DFT results

r2SCAN and HSE06 predicts that Gd₂SiO₅ (C2/c) has a strongest infrared line of 961 cm-1, a strongest infrared line's intensity of 956 km/mol, a total infrared intensity of 6457 km/mol and a highest polar longitudinal frequency of 1046 cm-1. DFT-r2SCAN gives half-Heusler ZrRhBi a strongest infrared line of 192 cm-1, a strongest infrared line's intensity of 955 km/mol, a total infrared intensity of 976 km/mol and a highest polar longitudinal frequency of 226 cm-1. DFT-r2SCAN predicts that Li₃AlGeO₅ (Pna2₁) has a strongest infrared line of 727 cm-1, a strongest infrared line's intensity of 494 km/mol, a total infrared intensity of 5307 km/mol and a highest polar longitudinal frequency of 914 cm-1. DFT-r2SCAN predicts that thortveitite (Sc2Si2O7) (C2/m) has a strongest infrared line of 892 cm-1, a strongest infrared line's intensity of 2243 km/mol, a total infrared intensity of 10855 km/mol and a highest polar longitudinal frequency of 1226 cm-1. r2SCAN and HSE06 predicts that KYb(BH₄)₄ (C2/c) has a strongest infrared line of 2299 cm-1, a strongest infrared line's intensity of 434 km/mol, a total infrared intensity of 5008 km/mol and a highest polar longitudinal frequency of 2592 cm-1. DFT-r2SCAN predicts that Sr₄N₂S (Cmcm) has a strongest infrared line of 188 cm-1, a strongest infrared line's intensity of 1759 km/mol, a total infrared intensity of 5550 km/mol and a highest polar longitudinal frequency of 458 cm-1. r2SCAN+rVV10 and r2SCAN predicts that Ba₃SrCa₂S₆ (C2/m) has a strongest infrared line of 183 cm-1, a strongest infrared line's intensity of 1214 km/mol, a total infrared intensity of 4778 km/mol and a highest polar longitudinal frequency of 299 cm-1. PBEsol+U predicts that Ba₃Fe₂PtO₉ (P6₃mc) has a strongest infrared line of 510 cm-1, a strongest infrared line's intensity of 3054 km/mol, a total infrared intensity of 15245 km/mol and a highest polar longitudinal frequency of 693 cm-1. DFT-r2SCAN gives Cd2Si2As3P (C2) a strongest infrared line of 452 cm-1, a strongest infrared line's intensity of 541 km/mol, a total infrared intensity of 2207 km/mol and a highest polar longitudinal frequency of 467 cm-1. r2SCAN+U and HSE06 gives Zn₃V₄(PO₄)₆ (P1̄) a strongest infrared line of 1154 cm-1, a strongest infrared line's intensity of 3934 km/mol, a total infrared intensity of 34790 km/mol and a highest polar longitudinal frequency of 1257 cm-1. r2SCAN+rVV10 and r2SCAN predicts that KCaBr3 (Pnma) has a strongest infrared line of 193 cm-1, a strongest infrared line's intensity of 171 km/mol, a total infrared intensity of 688 km/mol and a highest polar longitudinal frequency of 248 cm-1. DFT-r2SCAN gives t-LaVO₄ a strongest infrared line of 773 cm-1, a strongest infrared line's intensity of 2849 km/mol, a total infrared intensity of 6019 km/mol and a highest polar longitudinal frequency of 942 cm-1. r2SCAN and HSE06 gives LaCu₂O₄ (C2/c) a strongest infrared line of 565 cm-1, a strongest infrared line's intensity of 749 km/mol, a total infrared intensity of 3957 km/mol and a highest polar longitudinal frequency of 661 cm-1. DFT-r2SCAN predicts that Ruddlesden–Popper Na₂La₂Ti₃O₁₀ has a strongest infrared line of 62 cm-1, a strongest infrared line's intensity of 4276 km/mol, a total infrared intensity of 22543 km/mol and a highest polar longitudinal frequency of 922 cm-1. DFT-r2SCAN gives NASICON Na₄Zr₂Si₃O₁₂ a strongest infrared line of 919 cm-1, a strongest infrared line's intensity of 3760 km/mol, a total infrared intensity of 18363 km/mol and a highest polar longitudinal frequency of 1104 cm-1. r2SCAN+U and HSE06 gives FeSiP₃O₁₁ (R3̄c) a strongest infrared line of 1187 cm-1, a strongest infrared line's intensity of 3135 km/mol, a total infrared intensity of 14846 km/mol and a highest polar longitudinal frequency of 1331 cm-1. DFT-r2SCAN gives ScGeSbO6 (P42nm) a strongest infrared line of 442 cm-1, a strongest infrared line's intensity of 2879 km/mol, a total infrared intensity of 8481 km/mol and a highest polar longitudinal frequency of 785 cm-1. DFT-r2SCAN predicts that Ag₂ZnSiSe₄ (I4̄) has a strongest infrared line of 395 cm-1, a strongest infrared line's intensity of 769 km/mol, a total infrared intensity of 1672 km/mol and a highest polar longitudinal frequency of 413 cm-1. DFT-r2SCAN gives KNb3O8 (Cmcm) a strongest infrared line of 507 cm-1, a strongest infrared line's intensity of 4645 km/mol, a total infrared intensity of 15788 km/mol and a highest polar longitudinal frequency of 1000 cm-1. r2SCAN and HSE06 predicts that CuMg(SeO₄)₂ (P2₁/c) has a strongest infrared line of 761 cm-1, a strongest infrared line's intensity of 1136 km/mol, a total infrared intensity of 5964 km/mol and a highest polar longitudinal frequency of 983 cm-1. r2SCAN+U and HSE06 predicts that Sr2Cr2OSe2F2 (I4/mmm) has a strongest infrared line of 467 cm-1, a strongest infrared line's intensity of 1493 km/mol, a total infrared intensity of 3529 km/mol and a highest polar longitudinal frequency of 523 cm-1. DFT-r2SCAN predicts that Ba4PtO6 (R-3c) has a strongest infrared line of 409 cm-1, a strongest infrared line's intensity of 2369 km/mol, a total infrared intensity of 6666 km/mol and a highest polar longitudinal frequency of 522 cm-1. DFT-r2SCAN gives Sr2LaSbO6 (P21/c) a strongest infrared line of 352 cm-1, a strongest infrared line's intensity of 961 km/mol, a total infrared intensity of 8014 km/mol and a highest polar longitudinal frequency of 680 cm-1. r2SCAN and HSE06 gives CuRuF₇ (Imma) a strongest infrared line of 590 cm-1, a strongest infrared line's intensity of 853 km/mol, a total infrared intensity of 2569 km/mol and a highest polar longitudinal frequency of 747 cm-1.